tetragonal CsPbSn in I-4, #82 was studied in hybrid DFT (HSE06), where its calculated minimum direct band gap equals 0.87 eV.

rhombohedral LaPt₅Sb in R-3m, #166 was studied in DFT (r2SCAN), where its D_calc equals 15.59 g/cm3, its E_hull (compound itself excluded from the hull) equals 34 meV atom⁻¹, its cohesive energy per atom equals 5.75 eV atom⁻¹ and its DOS at the Fermi level equals 0.38 per eV per atom.

Within DFT (r2SCAN), O1-CoO₂ in P-3m1, #164 is found to have a max. atomic moment of 0.87 μB, a saturation magnetization of 0.00 T and an E(lowest non-FM order) − E(FM) of -31 meV per magnetic atom.

rhombohedral BiGaF₆ in R-3, #148 was studied in hybrid DFT (HSE06), where its calculated E_g equals 6.74 eV.